Computed values

- TaV3Te8 (P-6m2, no. 187): r²SCAN+rVV10 net magnetic moment μ 0.1 μB per atom
- K3Pu2SbTe6 (C2/m, no. 12): r²SCAN+rVV10 net magnetic moment μ 0.0 μB per atom
- FrGdCuS3 (Cmcm, no. 63): r²SCAN+rVV10 net magnetic moment μ 1.0 μB per atom
- La5Pd2Ge (I4/mcm, no. 140): r²SCAN net magnetic moment μ 0.0 μB per atom